Relaxed structures from a DFT study of interstitial Mg at the threading edge (a-type) dislocation in AlN (P63mc)

They can include metastable forms and reference structures, such as a clean host or a free molecule. Learned potentials proposed many of the starting structures, and made any amorphous part.

The defect in the dipole's cell (Al340MgN340), relaxed in r2SCAN:
681
Lattice="26.4386 0 -0.0002 1.6211 26.9622 -0.0001 0 0 9.9566" pbc="T T T"
Al 19.34 16.488 0.007
Al 16.434 16.723 0.003
Al 13.488 16.893 0.001
Al 20.846 19.16 0.031
Al 18.021 19.388 0.012
Al 15.052 19.556 0.012
Al 12.03 19.655 0.001
Al 16.752 22.183 0.037
Al 13.649 22.303 0.008
Al 18.713 24.658 0.016
Al 15.401 24.889 0.006
Al 19.829 21.835 0.184
Al 22.643 20.51 1.698
N 9 9.067 1.823
N 22.235 16.215 1.824
N 25.128 16.353 1.833
N 23.635 18.932 1.788
N 26.409 19.3 1.839
N 22.156 0.139 1.902
N 18.885 0.195 1.911
N 25.466 0.251 1.896
N 2.352 0.425 1.895
N 15.549 0.403 1.909
N 5.668 0.603 1.9
N 12.233 0.599 1.909
N 8.952 0.686 1.905
N 20.547 2.821 1.899
N 23.778 2.822 1.896
N 0.614 2.928 1.896
N 17.301 2.914 1.905
N 3.93 3.1 1.898
N 13.991 3.106 1.906
N 7.289 3.312 1.903
N 10.637 3.323 1.907
N 18.996 5.528 1.898
N 22.171 5.479 1.893
N 25.356 5.512 1.892
N 2.144 5.634 1.896
N 15.79 5.658 1.905
N 5.439 5.851 1.905
N 12.502 5.886 1.912
N 8.983 6.257 1.935
N 20.66 8.196 1.886
N 23.721 8.177 1.882
N 17.622 8.306 1.889
N 26.778 8.258 1.881
N 3.346 8.441 1.879
N 14.642 8.496 1.887
N 6.229 8.732 1.858
N 11.776 8.778 1.861
N 22.204 10.884 1.873
N 25.192 10.919 1.869
N 19.227 10.979 1.881
N 1.705 11.091 1.872
N 16.297 11.179 1.887
N 4.609 11.35 1.87
N 13.394 11.405 1.878
N 7.501 11.614 1.859
N 10.496 11.632 1.861
N 20.741 13.631 1.87
N 23.695 13.574 1.854
N 26.622 13.738 1.861
N 17.842 13.872 1.89
N 3.083 13.999 1.869
N 14.924 14.072 1.886
N 6.006 14.224 1.869
N 8.999 14.31 1.871
N 11.994 14.255 1.878
N 19.384 16.566 1.904
N 1.564 16.656 1.862
N 16.452 16.75 1.893
N 4.498 16.865 1.87
N 13.501 16.91 1.889
N 7.489 16.978 1.876
N 10.504 16.992 1.882
N 21.047 19.221 1.881
N 18.065 19.415 1.907
N 2.908 19.501 1.866
N 5.926 19.628 1.877
N 15.073 19.564 1.903
N 8.981 19.682 1.885
N 12.04 19.66 1.893
N 24.134 21.799 1.911
N 27.424 22.043 1.882
N 4.196 22.214 1.884
N 16.803 22.164 1.937
N 7.372 22.318 1.89
N 10.525 22.346 1.897
N 13.666 22.294 1.908
N 22.117 24.394 1.916
N 25.511 24.522 1.893
N 2.413 24.721 1.891
N 18.706 24.678 1.923
N 5.699 24.888 1.893
N 15.406 24.865 1.914
N 8.942 24.984 1.898
N 12.165 24.978 1.905
N 19.93 21.989 1.991
Al 22.249 17.942 2.429
Al 25.111 18.123 2.406
Al 25.891 21.032 2.431
Al 23.86 23.601 2.448
Al 18.91 2.009 2.481
Al 22.159 1.955 2.476
Al 25.436 2.05 2.475
Al 2.305 2.215 2.476
Al 15.607 2.198 2.483
Al 5.639 2.403 2.478
Al 12.28 2.403 2.484
Al 8.963 2.498 2.481
Al 20.573 4.622 2.48
Al 23.769 4.622 2.477
Al 0.556 4.72 2.478
Al 17.367 4.716 2.483
Al 3.829 4.885 2.482
Al 14.104 4.897 2.487
Al 7.183 5.097 2.505
Al 10.742 5.117 2.503
Al 19.106 7.327 2.485
Al 22.185 7.275 2.48
Al 25.275 7.307 2.479
Al 1.91 7.424 2.482
Al 16.058 7.454 2.489
Al 4.917 7.615 2.485
Al 13.076 7.65 2.49
Al 7.755 7.923 2.491
Al 10.266 7.956 2.499
Al 20.69 9.987 2.481
Al 23.708 9.967 2.476
Al 26.717 10.05 2.475
Al 17.702 10.104 2.486
Al 3.241 10.236 2.476
Al 14.766 10.299 2.485
Al 6.143 10.508 2.474
Al 11.868 10.551 2.48
Al 9.003 10.764 2.475
Al 22.205 12.662 2.471
Al 25.199 12.697 2.466
Al 19.231 12.767 2.483
Al 1.706 12.882 2.469
Al 16.319 12.983 2.486
Al 4.612 13.138 2.473
Al 13.404 13.192 2.483
Al 7.522 13.364 2.479
Al 10.484 13.381 2.482
Al 23.711 15.333 2.453
Al 20.731 15.401 2.476
Al 26.643 15.518 2.456
Al 17.856 15.679 2.491
Al 3.093 15.792 2.468
Al 14.931 15.865 2.488
Al 6.022 15.997 2.476
Al 11.983 16.028 2.486
Al 9 16.079 2.481
Al 19.498 18.399 2.492
Al 1.5 18.45 2.459
Al 16.529 18.545 2.495
Al 4.451 18.649 2.47
Al 13.532 18.694 2.491
Al 7.467 18.758 2.477
Al 10.505 18.772 2.484
Al 18.353 21.192 2.511
Al 2.65 21.272 2.458
Al 15.2 21.349 2.496
Al 5.814 21.409 2.47
Al 12.082 21.445 2.487
Al 8.956 21.466 2.479
Al 20.321 23.688 2.481
Al 27.24 23.822 2.459
Al 17.005 23.948 2.488
Al 4.098 23.997 2.468
Al 7.341 24.106 2.475
Al 10.55 24.136 2.482
Al 13.756 24.082 2.488
Al 22.131 26.241 2.473
Al 25.457 26.328 2.468
Al 2.35 26.509 2.471
Al 18.79 26.462 2.479
Al 5.665 26.679 2.474
Al 15.471 26.658 2.485
Al 8.945 26.782 2.478
Al 12.195 26.776 2.483
N 7.723 7.839 4.345
N 10.296 7.857 4.348
N 9.006 10.734 4.332
N 23.725 15.304 4.332
N 26.668 15.491 4.339
N 22.222 17.86 4.277
N 25.146 18.078 4.273
N 1.506 18.431 4.349
N 18.908 2.031 4.394
N 22.161 1.975 4.389
N 25.438 2.076 4.384
N 2.307 2.245 4.385
N 15.605 2.226 4.395
N 5.645 2.43 4.392
N 12.277 2.429 4.399
N 8.964 2.52 4.396
N 20.574 4.634 4.385
N 23.769 4.637 4.382
N 0.553 4.739 4.381
N 17.37 4.729 4.389
N 3.826 4.908 4.386
N 14.109 4.916 4.394
N 7.203 5.133 4.396
N 10.731 5.145 4.4
N 19.111 7.322 4.377
N 22.186 7.275 4.374
N 25.272 7.307 4.371
N 1.898 7.418 4.368
N 16.073 7.442 4.377
N 4.888 7.592 4.363
N 13.109 7.623 4.37
N 20.687 9.976 4.369
N 23.71 9.957 4.364
N 26.725 10.036 4.362
N 17.696 10.086 4.374
N 3.249 10.216 4.363
N 14.762 10.277 4.374
N 6.149 10.48 4.355
N 11.866 10.52 4.36
N 22.203 12.646 4.357
N 19.215 12.743 4.368
N 25.213 12.678 4.351
N 1.727 12.858 4.356
N 16.308 12.962 4.377
N 4.63 13.115 4.36
N 13.393 13.17 4.371
N 7.534 13.343 4.353
N 10.48 13.361 4.357
N 20.711 15.365 4.354
N 17.85 15.66 4.381
N 3.111 15.77 4.357
N 14.923 15.847 4.38
N 6.034 15.982 4.36
N 11.978 16.014 4.371
N 9.003 16.067 4.364
N 19.503 18.379 4.392
N 16.538 18.534 4.395
N 4.455 18.639 4.362
N 13.535 18.685 4.385
N 7.469 18.753 4.37
N 10.506 18.767 4.377
N 25.891 21.038 4.35
N 18.343 21.189 4.429
N 2.643 21.277 4.37
N 15.209 21.349 4.401
N 5.811 21.416 4.376
N 12.087 21.448 4.389
N 8.957 21.472 4.381
N 23.861 23.634 4.377
N 20.341 23.764 4.421
N 27.236 23.845 4.377
N 4.096 24.018 4.38
N 17.009 23.971 4.41
N 7.343 24.123 4.384
N 10.553 24.149 4.39
N 13.761 24.096 4.399
N 22.132 26.267 4.4
N 25.458 26.359 4.385
N 2.351 26.539 4.383
N 18.789 26.502 4.397
N 5.668 26.707 4.386
N 15.47 26.684 4.4
N 8.948 26.803 4.39
N 12.196 26.796 4.395
Al 23.62 18.831 4.836
N 22.7 20.541 4.797
Al 24.166 21.822 4.828
Al 5.429 5.86 4.942
Al 12.517 5.894 4.945
Al 8.992 6.314 4.865
Al 9.002 9.008 4.945
Al 25.144 16.324 4.94
Al 1.578 16.631 4.95
Al 26.387 19.269 4.942
Al 27.422 22.052 4.944
Al 18.882 0.226 4.97
Al 22.16 0.169 4.962
Al 25.47 0.282 4.96
Al 15.545 0.436 4.976
Al 2.355 0.456 4.963
Al 5.671 0.627 4.965
Al 12.232 0.622 4.972
Al 8.953 0.705 4.967
Al 20.548 2.841 4.967
Al 23.781 2.845 4.963
Al 17.299 2.938 4.968
Al 0.616 2.955 4.962
Al 3.931 3.128 4.961
Al 13.992 3.132 4.968
Al 7.29 3.341 4.957
Al 10.637 3.347 4.96
Al 19.001 5.538 4.966
Al 22.173 5.489 4.964
Al 25.354 5.525 4.961
Al 2.136 5.648 4.957
Al 15.801 5.668 4.963
Al 20.661 8.193 4.968
Al 23.721 8.176 4.965
Al 17.626 8.298 4.971
Al 26.776 8.254 4.964
Al 3.341 8.428 4.964
Al 14.649 8.48 4.971
Al 6.233 8.699 4.957
Al 11.772 8.741 4.962
Al 22.203 10.873 4.966
Al 25.199 10.906 4.963
Al 19.22 10.964 4.972
Al 1.717 11.073 4.961
Al 16.289 11.16 4.972
Al 4.623 11.327 4.961
Al 13.384 11.381 4.971
Al 7.515 11.585 4.963
Al 10.487 11.603 4.966
Al 20.731 13.608 4.969
Al 23.703 13.554 4.958
Al 26.64 13.715 4.954
Al 17.831 13.852 4.972
Al 3.103 13.976 4.958
Al 14.911 14.051 4.976
Al 6.023 14.203 4.963
Al 11.983 14.235 4.972
Al 9.001 14.294 4.967
Al 22.234 16.179 4.959
Al 19.388 16.539 4.964
Al 16.448 16.731 4.985
Al 4.51 16.848 4.961
Al 13.496 16.893 4.98
Al 7.494 16.967 4.967
Al 10.503 16.981 4.973
Al 21.112 19.148 4.969
Al 18.087 19.394 5.011
Al 2.901 19.488 4.959
Al 5.924 19.623 4.966
Al 15.082 19.551 4.99
Al 8.982 19.679 4.972
Al 12.043 19.653 4.979
Al 4.193 22.225 4.96
Al 16.802 22.179 4.992
Al 7.372 22.327 4.967
Al 13.673 22.297 4.983
Al 10.529 22.352 4.974
Al 22.122 24.438 4.975
Al 25.518 24.557 4.955
Al 2.414 24.748 4.959
Al 18.691 24.73 4.987
Al 5.7 24.909 4.964
Al 15.406 24.887 4.982
Al 8.945 25 4.969
Al 12.167 24.992 4.975
Al 19.818 22.118 5.073
N 23.69 18.788 6.72
Al 23.04 20.439 6.653
N 6.229 8.732 6.836
N 11.776 8.779 6.839
N 9 9.067 6.801
N 25.192 10.918 6.848
N 1.707 11.087 6.85
N 4.609 11.349 6.848
N 7.501 11.614 6.837
N 10.496 11.632 6.84
N 20.741 13.631 6.847
N 23.695 13.573 6.834
N 26.628 13.726 6.838
N 3.085 13.998 6.848
N 6.007 14.224 6.847
N 8.999 14.31 6.85
N 22.231 16.222 6.818
N 25.147 16.326 6.812
N 1.568 16.653 6.841
N 4.501 16.865 6.848
N 26.417 19.296 6.827
N 2.917 19.503 6.844
N 24.258 21.814 6.815
N 27.454 22.049 6.846
N 22.157 0.138 6.881
N 18.885 0.188 6.889
N 25.468 0.252 6.874
N 2.353 0.427 6.873
N 15.549 0.402 6.889
N 5.669 0.604 6.878
N 12.233 0.6 6.886
N 8.952 0.686 6.883
N 20.547 2.819 6.878
N 23.778 2.821 6.875
N 0.615 2.929 6.874
N 17.301 2.913 6.883
N 3.931 3.101 6.876
N 13.992 3.106 6.885
N 7.289 3.313 6.881
N 10.637 3.324 6.885
N 18.996 5.528 6.876
N 22.171 5.478 6.871
N 25.356 5.511 6.871
N 2.144 5.634 6.875
N 15.79 5.657 6.883
N 5.439 5.851 6.884
N 12.502 5.886 6.891
N 8.983 6.257 6.914
N 20.66 8.195 6.864
N 23.721 8.177 6.86
N 17.623 8.306 6.867
N 26.778 8.257 6.859
N 3.346 8.44 6.857
N 14.642 8.496 6.865
N 22.204 10.883 6.852
N 19.228 10.979 6.859
N 16.297 11.179 6.864
N 13.394 11.405 6.856
N 17.843 13.873 6.864
N 14.924 14.072 6.864
N 11.994 14.256 6.856
N 19.388 16.565 6.854
N 16.454 16.751 6.873
N 13.503 16.911 6.867
N 7.49 16.978 6.854
N 10.505 16.992 6.86
N 21.06 19.262 6.863
N 18.067 19.416 6.888
N 5.93 19.629 6.855
N 15.075 19.566 6.878
N 8.983 19.683 6.863
N 12.04 19.66 6.87
N 19.931 22.003 6.884
N 4.205 22.217 6.859
N 16.793 22.176 6.881
N 7.374 22.319 6.867
N 10.526 22.347 6.873
N 13.665 22.296 6.88
N 22.125 24.38 6.902
N 25.523 24.528 6.87
N 2.419 24.725 6.867
N 18.695 24.679 6.897
N 5.701 24.889 6.871
N 15.402 24.867 6.889
N 8.943 24.985 6.876
N 12.164 24.978 6.882
Al 25.199 12.696 7.446
Al 1.71 12.876 7.448
Al 23.714 15.332 7.435
Al 26.656 15.501 7.438
Al 3.097 15.791 7.446
Al 22.249 17.945 7.449
Al 25.159 18.077 7.424
Al 1.516 18.449 7.438
Al 4.458 18.649 7.449
Al 25.966 21.045 7.429
Al 2.669 21.275 7.436
Al 5.82 21.41 7.448
Al 23.902 23.594 7.435
Al 27.254 23.825 7.437
Al 4.102 23.999 7.445
Al 25.462 26.332 7.448
Al 2.352 26.512 7.449
Al 18.91 2.006 7.46
Al 22.159 1.954 7.456
Al 25.437 2.051 7.453
Al 2.306 2.216 7.454
Al 15.608 2.197 7.464
Al 5.64 2.403 7.457
Al 12.279 2.404 7.463
Al 8.963 2.498 7.459
Al 20.572 4.621 7.459
Al 23.768 4.622 7.456
Al 0.556 4.721 7.456
Al 17.367 4.715 7.462
Al 3.829 4.886 7.46
Al 14.104 4.897 7.465
Al 7.183 5.098 7.483
Al 10.742 5.117 7.481
Al 19.105 7.326 7.463
Al 22.185 7.275 7.459
Al 25.275 7.307 7.457
Al 1.91 7.423 7.46
Al 16.058 7.453 7.467
Al 4.917 7.614 7.464
Al 13.076 7.65 7.468
Al 7.755 7.923 7.469
Al 10.266 7.956 7.477
Al 20.69 9.987 7.459
Al 23.708 9.966 7.454
Al 26.718 10.049 7.454
Al 17.702 10.104 7.464
Al 3.242 10.235 7.455
Al 14.766 10.299 7.462
Al 6.143 10.508 7.452
Al 11.869 10.551 7.458
Al 9.003 10.764 7.454
Al 22.205 12.661 7.451
Al 19.231 12.766 7.461
Al 16.32 12.982 7.462
Al 4.613 13.137 7.451
Al 13.405 13.192 7.462
Al 7.523 13.364 7.457
Al 10.485 13.381 7.461
Al 20.725 15.399 7.455
Al 17.857 15.675 7.466
Al 14.93 15.864 7.469
Al 6.024 15.997 7.454
Al 11.984 16.029 7.465
Al 9.001 16.079 7.46
Al 19.471 18.363 7.48
Al 16.519 18.542 7.481
Al 13.531 18.695 7.469
Al 7.469 18.758 7.456
Al 10.506 18.772 7.462
Al 18.28 21.197 7.495
Al 12.08 21.446 7.464
Al 15.19 21.352 7.476
Al 8.957 21.467 7.456
Al 20.299 23.735 7.484
Al 16.986 23.952 7.477
Al 7.343 24.107 7.453
Al 10.549 24.136 7.459
Al 13.752 24.083 7.466
Al 22.137 26.238 7.459
Al 18.787 26.463 7.472
Al 5.666 26.681 7.452
Al 15.468 26.66 7.465
Al 8.945 26.782 7.456
Al 12.194 26.777 7.461
Mg 21.121 20.969 8.194
N 25.271 7.308 9.349
N 1.897 7.419 9.347
N 4.887 7.593 9.342
N 13.109 7.62 9.348
N 7.722 7.839 9.323
N 10.295 7.857 9.326
N 20.687 9.975 9.347
N 23.709 9.959 9.342
N 26.722 10.039 9.341
N 3.248 10.218 9.341
N 6.148 10.481 9.333
N 11.865 10.518 9.338
N 9.005 10.733 9.31
N 22.201 12.648 9.335
N 19.213 12.738 9.347
N 25.205 12.687 9.33
N 1.722 12.862 9.336
N 4.628 13.116 9.338
N 13.388 13.167 9.349
N 7.532 13.343 9.332
N 10.477 13.36 9.335
N 23.702 15.328 9.309
N 20.695 15.364 9.332
N 26.654 15.499 9.322
N 3.106 15.771 9.335
N 6.031 15.981 9.339
N 11.971 16.012 9.349
N 8.999 16.066 9.343
N 22.141 17.941 9.288
N 25.096 18.1 9.283
N 1.496 18.43 9.325
N 4.451 18.638 9.341
N 7.465 18.752 9.348
N 25.954 21.063 9.343
N 2.66 21.279 9.349
N 18.906 2.021 9.372
N 22.158 1.97 9.367
N 25.438 2.077 9.362
N 2.308 2.246 9.364
N 15.609 2.216 9.375
N 5.645 2.431 9.37
N 12.276 2.428 9.377
N 8.964 2.521 9.374
N 20.573 4.63 9.363
N 23.768 4.635 9.36
N 0.553 4.74 9.36
N 17.37 4.726 9.367
N 3.826 4.909 9.365
N 14.11 4.913 9.372
N 7.204 5.134 9.374
N 10.732 5.145 9.378
N 19.111 7.321 9.355
N 22.186 7.274 9.352
N 16.073 7.439 9.355
N 17.695 10.083 9.352
N 14.759 10.272 9.352
N 16.298 12.948 9.354
N 17.816 15.619 9.356
N 14.908 15.84 9.358
N 19.348 18.247 9.354
N 16.476 18.519 9.37
N 13.512 18.684 9.362
N 10.497 18.766 9.354
N 18.174 21.185 9.387
N 5.814 21.416 9.354
N 12.07 21.45 9.367
N 15.16 21.355 9.38
N 8.953 21.472 9.359
N 23.896 23.626 9.357
N 20.336 23.66 9.4
N 27.249 23.851 9.355
N 4.1 24.02 9.358
N 16.988 23.97 9.392
N 7.342 24.124 9.362
N 13.752 24.101 9.377
N 10.549 24.151 9.368
N 22.128 26.247 9.379
N 25.462 26.363 9.363
N 2.354 26.543 9.361
N 18.794 26.464 9.383
N 5.669 26.708 9.365
N 15.467 26.685 9.378
N 8.947 26.805 9.368
N 12.194 26.799 9.373
N 22.888 20.629 9.61
Al 8.992 6.314 9.843
Al 18.879 0.211 9.949
Al 22.157 0.16 9.941
Al 25.472 0.284 9.939
Al 2.356 0.458 9.941
Al 5.671 0.628 9.943
Al 8.953 0.706 9.946
Al 20.546 2.836 9.945
Al 23.78 2.842 9.941
Al 17.3 2.933 9.947
Al 0.616 2.956 9.94
Al 3.931 3.129 9.94
Al 13.994 3.127 9.946
Al 7.29 3.341 9.936
Al 10.637 3.347 9.939
Al 19.001 5.536 9.944
Al 22.172 5.488 9.943
Al 25.354 5.525 9.939
Al 2.136 5.649 9.936
Al 15.801 5.665 9.941
Al 5.429 5.861 9.921
Al 12.518 5.892 9.923
Al 20.661 8.192 9.946
Al 23.721 8.177 9.943
Al 17.626 8.295 9.949
Al 26.775 8.256 9.942
Al 3.341 8.429 9.943
Al 14.648 8.477 9.949
Al 6.233 8.7 9.935
Al 11.771 8.739 9.94
Al 9.002 9.008 9.924
Al 22.202 10.875 9.944
Al 25.196 10.912 9.94
Al 19.219 10.961 9.95
Al 1.715 11.075 9.94
Al 4.622 11.328 9.94
Al 13.382 11.379 9.949
Al 7.514 11.585 9.941
Al 10.486 11.602 9.944
Al 20.729 13.609 9.948
Al 23.694 13.571 9.935
Al 26.634 13.722 9.935
Al 3.101 13.977 9.937
Al 6.022 14.203 9.942
Al 9 14.294 9.945
Al 22.206 16.223 9.924
Al 25.124 16.34 9.921
Al 1.572 16.633 9.93
Al 4.507 16.847 9.941
Al 7.491 16.967 9.946
Al 23.567 18.913 9.859
Al 26.376 19.278 9.919
Al 2.895 19.487 9.938
Al 5.921 19.622 9.945
Al 24.248 21.83 9.913
Al 27.451 22.062 9.937
Al 4.2 22.226 9.941
Al 7.371 22.328 9.947
Al 22.107 24.4 9.947
Al 25.525 24.562 9.934
Al 2.418 24.753 9.939
Al 5.701 24.911 9.943
Al 8.943 25.002 9.948
Al 15.551 0.418 9.954
Al 12.232 0.623 9.951
Al 16.285 11.152 9.951
Al 17.818 13.831 9.953
Al 14.907 14.046 9.953
Al 11.98 14.234 9.95
Al 10.498 16.981 9.951
Al 8.977 19.679 9.95
Al 10.521 22.354 9.954
Al 12.163 24.995 9.954
